Ga4InPt3Y2 [P-4m2]
functional: DFT (r2SCAN)
formation enthalpy: -0.91 eV atom⁻¹

InPd2Y2 [C2/c]
functional: DFT (r2SCAN)
formation enthalpy: -0.87 eV atom⁻¹

CdGe2Tm2 [P4/mbm]
functional: DFT (r2SCAN)
formation enthalpy: -0.78 eV atom⁻¹

Cl2Hg5S4 [Cm]
functional: r2SCAN+rVV10
formation enthalpy: -0.34 eV atom⁻¹

La3PbC [Pm-3m]
functional: DFT (r2SCAN)
formation enthalpy: -0.58 eV atom⁻¹

GaSi2Te6 [C2/c]
functional: r2SCAN+rVV10
formation enthalpy: -0.07 eV atom⁻¹

AuBi2Ni [P-3m1]
functional: DFT (r2SCAN)
formation enthalpy: -0.01 eV atom⁻¹

La6RuSe5 [C2/m]
functional: r2SCAN+rVV10
formation enthalpy: -1.92 eV atom⁻¹